Simulation summary

Within r²SCAN + SOC, tetragonal Ag2BaGeS4 [I-42m, No. 121] is found to have a undoped Seebeck coefficient with scattering by density of states (600 K) of -773 μV/K and a undoped Seebeck coefficient with scattering by density of states (900 K) of -542 μV/K.
Within HSE06 hybrid DFT, tetragonal NdTeCl [P4/nmm, No. 129] is found to have a undoped Seebeck coefficient with scattering by density of states (600 K) of -642 μV/K and a undoped Seebeck coefficient with scattering by density of states (900 K) of -466 μV/K.
Cs2PSe5 [P-1] was studied in r²SCAN + SOC, where its undoped Seebeck coefficient with scattering by density of states (900 K) equals -781 μV/K.
Within r²SCAN + SOC, Ag4SnP10 [R3m] (remark: The undoped crystal's own electrons and holes change the coefficient by 10 μV/K or more up to 10²⁰ per cm³ at 300 K, up to 10²⁰ at 600 K and up to 10²⁰ at 900 K, and the second set's often at heavier doping and lower temperature too. Those values, of which some even have their sign reversed, hang on the overlap, and on giving electrons and holes the same relaxation time. r2SCAN can close a real gap. HSE06 gives these bands no gap) is found to have a undoped Seebeck coefficient with scattering by density of states (300 K) of -26 μV/K, a undoped Seebeck coefficient with scattering by density of states (600 K) of -50 μV/K and a undoped Seebeck coefficient with scattering by density of states (900 K) of -51 μV/K.
Within HSE06 + SOC, orthorhombic SnLaBa2S5 [Cmc21, No. 36] is found to have a undoped Seebeck coefficient with scattering by density of states (300 K) of 4 μV/K, a undoped Seebeck coefficient with scattering by density of states (600 K) of 7 μV/K and a undoped Seebeck coefficient with scattering by density of states (900 K) of 10 μV/K.
Within HSE06 + SOC, 1T-ZrS2 [P-3m1, No. 164] is found to have a undoped Seebeck coefficient with scattering by density of states (900 K) of 317 μV/K.
Within HSE06 + SOC, monoclinic Pd3NiZrHf2As4 [Pm, No. 6] is found to have a undoped Seebeck coefficient with scattering by density of states (300 K) of -4 μV/K, a undoped Seebeck coefficient with scattering by density of states (600 K) of 10 μV/K and a undoped Seebeck coefficient with scattering by density of states (900 K) of 21 μV/K.
Within r²SCAN + SOC, ZrSe2 [P63mc] (remark: The undoped crystal's own electrons and holes change the coefficient by 10 μV/K or more up to 10¹⁸ per cm³ at 600 K and up to 10¹⁹ at 900 K, and the second set's often at heavier doping and lower temperature too. Those values hang on the gap, and on giving electrons and holes the same relaxation time. r2SCAN usually makes a gap too narrow. HSE06 gives these bands a gap of 0.92 eV) is found to have a undoped Seebeck coefficient with scattering by density of states (600 K) of 426 μV/K and a undoped Seebeck coefficient with scattering by density of states (900 K) of 265 μV/K.
triclinic CuAg2AsO4 [P1, No. 1] was studied in r²SCAN + SOC (remark: The undoped crystal's own electrons and holes change the coefficient by 10 μV/K or more up to 10¹⁸ per cm³ at 300 K, up to 10²⁰ at 600 K and up to 10²¹ at 900 K, and the second set's often at heavier doping and lower temperature too. Those values, of which some even have their sign reversed, hang on the gap, and on giving electrons and holes the same relaxation time. r2SCAN usually makes a gap too narrow. HSE06 gives these bands a gap of 1.07 eV), where its undoped Seebeck coefficient with scattering by density of states (300 K) equals -558 μV/K, its undoped Seebeck coefficient with scattering by density of states (600 K) equals -335 μV/K and its undoped Seebeck coefficient with scattering by density of states (900 K) equals -256 μV/K.
rhombohedral GaCdSbTe [R3m, No. 160] was studied in HSE06 + SOC, where its undoped Seebeck coefficient with scattering by density of states (300 K) equals -696 μV/K, its undoped Seebeck coefficient with scattering by density of states (600 K) equals -355 μV/K and its undoped Seebeck coefficient with scattering by density of states (900 K) equals -235 μV/K.
rhombohedral Bi2Ge2Te5 [R3m, No. 160] was studied in HSE06 + SOC, where its undoped Seebeck coefficient with scattering by density of states (300 K) equals 68 μV/K, its undoped Seebeck coefficient with scattering by density of states (600 K) equals 52 μV/K and its undoped Seebeck coefficient with scattering by density of states (900 K) equals 39 μV/K.
tetragonal Cd2OTe [I-42d, No. 122] was studied in HSE06 + SOC, where its undoped Seebeck coefficient with scattering by density of states (300 K) equals -614 μV/K, its undoped Seebeck coefficient with scattering by density of states (600 K) equals -270 μV/K and its undoped Seebeck coefficient with scattering by density of states (900 K) equals -168 μV/K.
tetragonal Rh5Sc2SiB2 [P4/mbm, No. 127] was studied in HSE06 + SOC, where its undoped Seebeck coefficient with scattering by density of states (300 K) equals -11 μV/K, its undoped Seebeck coefficient with scattering by density of states (600 K) equals -18 μV/K and its undoped Seebeck coefficient with scattering by density of states (900 K) equals -23 μV/K.
Ag6SeSF2 [P1] was studied in r²SCAN + SOC (remark: The undoped crystal's own electrons and holes change the coefficient by 10 μV/K or more up to 10¹⁸ per cm³ at 600 K and up to 10¹⁹ at 900 K, and the second set's often at heavier doping and lower temperature too. Those values, of which some even have their sign reversed, hang on the gap, and on giving electrons and holes the same relaxation time. r2SCAN usually makes a gap too narrow. HSE06 gives these bands a gap of 1.28 eV), where its undoped Seebeck coefficient with scattering by density of states (600 K) equals -579 μV/K and its undoped Seebeck coefficient with scattering by density of states (900 K) equals -403 μV/K.
In4AsP3 [P-43m] was studied in HSE06 + SOC, where its undoped Seebeck coefficient with scattering by density of states (600 K) equals -901 μV/K and its undoped Seebeck coefficient with scattering by density of states (900 K) equals -590 μV/K.
cubic PbCa3 [Pm-3m, No. 221] was studied in r²SCAN + SOC (remark: The undoped crystal's own electrons and holes change the coefficient by 10 μV/K or more up to 10²⁰ per cm³ at 300 K, up to 10²¹ at 600 K and up to 10²¹ at 900 K, and the second set's often at heavier doping and lower temperature too. Those values, of which some even have their sign reversed, hang on the overlap, and on giving electrons and holes the same relaxation time. r2SCAN can close a real gap. HSE06 gives these bands no gap), where its undoped Seebeck coefficient with scattering by density of states (300 K) equals -37 μV/K, its undoped Seebeck coefficient with scattering by density of states (600 K) equals -64 μV/K and its undoped Seebeck coefficient with scattering by density of states (900 K) equals -71 μV/K.